GaAl2(PO4)3 (C2) was studied in r²SCAN (remark: signs depend on the cell's orientation), where its piezoelectric constant d34 equals -0.3 pC/N and its piezoelectric constant d36 equals 0.0 pC/N.